At the revTPSS level, hexagonal ordered W₀.₈Mo₀.₂N (space group P6̄m2, No. 187) (-1.5% biaxial strain in the (11-20) plane) shows a calculated band-gap energy of 0.0 eV. At the r2SCAN+D3(BJ) level, orthorhombic C₅H₅BrClN (space group Pca2₁, No. 29) (at 2 GPa) shows a calculated lowest direct bandgap of 3.021 eV. According to PBEsol, Sc3MnPd4 (space group P4/mmm) has a density ρ of 7.681 g/cm^3, a mean NN distance of 2.738 Å, a cell parameter a of 3.370 Å, a length of lattice vector c of 11.72 Å and an average Sc-site bond length (first coordination sphere) of 2.934 Å. According to TASK, cubic As₄SnS₈ (space group F4̄3m, No. 216) (at 4.5 GPa) has a photon energy at which the absorption coefficient reaches 10 μm⁻¹ of 2.139 eV, an optical reflectance for 589 nm light of 37.42 %, a n at 589 nm of 4.114, an extinction coefficient κ (λ = 589 nm) of 0.377, a n at 193 nm of 1.511 and an extinction coefficient κ (λ = 193 nm) of 2.205. At the PET-OMAD-S (machine-learned potential) level, rhombohedral HgCd₃Se₂Te₂ (space group R3m, No. 160) shows a V/N of 31 A^3/atom. At the OFR2 level, AgZnAsO4 (space group I-4) shows a V/N of 14 A^3/atom. According to PBEsol, LiCu2AgZrSe4 (space group P-42m) (+1.5% shear strain between [001] and [100]) has a calculated band-gap energy of 1.3 eV. According to MS-PBEl, rhombohedral CdGaBiTe (space group R3m, No. 160) has an enthalpy of formation of -0.2 eV atom⁻¹.